Simulation summary

| formula | case | theory | core-level Mo 3d5/2 binding energy (from the Fermi level, calibrated to one measured line) [eV] | core-level Mo 3d5/2 binding-energy shift (relative to the substrate's own line) [eV] | initial-state part of the Mo 3d5/2 shift (relative to the substrate's own line) [eV] | final-state (screening) part of the Mo 3d5/2 shift (relative to the substrate's own line) [eV] |
|---|---|---|---|---|---|---|
| Mo(110) with half a monolayer of O adsorbed at three-fold hollows in a (2×1) pattern | surface Mo atom (bonded to O and 10 Mo, and to N of the adsorbate; 1.1 Å below the adsorbate-free surface's top heavy atom; one of 2 alike) beside intact adsorbed N2H4, surface coverage 0.89 nm⁻² | r2SCAN ΔSCF on r2SCAN+rVV10 geometries | 228.03 | 0.13 | 0.28 | -0.15 |